DFT results

At the LAK on r2SCAN geometries level, a Ga atom (bonded to 4 O; 3.85 Å from the defect) at interstitial H (charge -1; as H on metal; nearest metals Ga at 1.7 Å, Ga at 1.9 Å, In at 3.3 Å, Ga at 3.4 Å and Ga at 3.4 Å) in amorphous indium gallium oxide with an atomic In:Ga ratio of 1:2 (remark: such values missed their lab check; a learned potential made the glass; usually not the lowest form at this charge) shows a ⁷¹Ga QCC (C_Q) of 22.9 MHz. According to LAK on r2SCAN geometries, a Ga atom (bonded to 4 O; 4.00 Å from the defect) at an O vacancy holding one H (charge +1; as H on metal; the missing O was bonded to 1 In, 1 Ga and 2 Zn; nearest metals Zn at 1.9 Å, Zn at 1.9 Å, In at 2.2 Å, Ga at 2.5 Å and Ga at 3.6 Å) in amorphous In-Ga-Zn oxide (In:Ga:Zn = 1:4:1) (remark: such values missed their lab check; a learned potential made the glass) has a ⁷¹Ga QCC (C_Q) of 7.8 MHz. According to HSE06 on r2SCAN geometries, a Ga atom (bonded to 4 O; 3.53 Å from the defect) at an O vacancy with two H 4.0 and 5.8 Å away (charge +2; as one H on metal and a hydroxyl; the missing O was bonded to 3 Ga; the metals nearest to the vacant site are Ga at 2.1 Å, Ga at 2.2 Å, Ga at 2.6 Å, Ga at 2.8 Å and Ga at 3.0 Å) in amorphous indium gallium oxide with an atomic In:Ga ratio of 1:5 (remark: such values missed their lab check; a learned potential made the glass; includes a lasting rearrangement of the glass; the sign means little, as η is near 1) has a ⁷¹Ga QCC (C_Q) of 20.7 MHz. According to LAK on r2SCAN geometries, a Ga atom (bonded to 4 O at 1.82 to 1.92 Å) (the highest in coupling of 3 such) in amorphous gallium zinc oxide with an atomic Ga:Zn ratio of 5:1 (quenched sample no. 6, free of defects) (remark: such values missed their lab check; a learned potential made the glass) has a ⁷¹Ga QCC (C_Q) of 14.8 MHz.